Compound  Symmetry  Method  Remark  Heat of formation [eV atom⁻¹]
trigonal Ba₆NiZn  P3̄1c  PBEsol  -  0.0
monoclinic GaSb₃S₃Te₃  Pm  HSE06+D3(BJ)  doubtful: it includes the strain energy of another functional's geometry  -0.2